Computed values

C_O near the a-Al2O3/a-In3GaZn2O8 interface, 0.3 Å from interface 1 on the amorphous Al2O3 side by HSE06 (remark: one site in one model; a metastable level; this method missed its lab check) => -1/-2 trap level above the valence band edge of amorphous In3GaZn2O8 1.80 eV
wurtzite aluminum nitride (P63mc, no. 186), Mg substituting for Al paired with Mg substituting for Al, lowest-energy configuration for each charge state by DD-r2SCAN (remark: not checked against measurements) => algebraically smallest eigenvalue of P_ij, the elastic dipole tensor, in the 0 charge state (positive if the crystal expands) 5.6 eV, intermediate eigenvalue of the elastic dipole tensor in charge state 0 (positive for lattice expansion) 19.7 eV, P_1 in the 0 charge state (elastic dipole principal values ordered P_1 ≥ P_2 ≥ P_3, positive for dilatation of the crystal) 20.4 eV
boron phosphide (F-43m, no. 216), [110] tensile deformation with full transverse and shear relaxation by r2SCAN => ε_trans (⊥ load, ⊥ [001]) at ε_axial = +15% -0.1 %, ε_trans (⊥ load, ⊥ [001]) at ε_axial = +17.5% -0.2 %, ε_trans (⊥ load, ⊥ [001]) at ε_axial = +20% -0.1 %
rutile SnO2 (P42/mnm), Co on Sn's site, charge +1, spin 1, about C2v symmetry, nucleus: O with 1 Co at 1.91 Å and 2 Sn at 2.09 to 2.11 Å, 1.91 Å from the atom with the most spin, mean of 4 alike by PBEsol on HSE06 geometries (remark: the ground state is unsure; another electronic state than HSE06's; not a gapped ground state in this method) => ¹⁷O A_iso -2.85 MHz, anisotropic ¹⁷O hyperfine coupling constant b (A∥ = a + 2b) -8.15 MHz, ¹⁷O quadrupole coupling constant 6.52 MHz, net unpaired spin inside the atomic Voronoi polyhedron 0.079 electrons